Calculations on an O atom (neighbours Zn at 1.98 Å (which has 4 O), Zn at 2.04 Å (4 O), Zn at 2.06 Å (4 O), In at 2.17 Å (6 O)) in amorphous In-Zn-O with In:Zn = 1:2 (defect-free, melt-quenched sample 7) with r2SCAN ΔSCF (remark: not checked against measurements; a learned potential made the glass) yield a XPS chemical shift ΔEb of the O 1s level relative to its mean in the defect-free film of 0.17 eV. With HSE06 ΔSCF on r2SCAN geometries, we obtain for the O atom (of those within 4 Å) whose 1s level changes most at an O vacancy holding one H (charge +1) in amorphous In-Ga-O with In:Ga = 1:1 (remark: not checked against measurements; a learned potential made the glass; without the cell's charged background, about 0.2 eV higher per unit of positive charge; some sites aren't minima in HSE06; some sites include a lasting rearrangement of the glass) an O 1s core-level shift (CLS) from the mean O 1s binding energy of the defect-free film, averaged over the 3 sites with 3 In and 1 Ga nearest neighbours of 0.46 eV, an O 1s core-level shift (CLS) averaged over the 4 sites with 4 In as bonded neighbours and referenced to the mean O binding energy in the defect-free film of 0.03 eV and an O 1s core-level shift (CLS) from the mean O 1s binding energy of the defect-free film, averaged over the 3 sites with 1 In and 2 Ga nearest neighbours of 0.05 eV.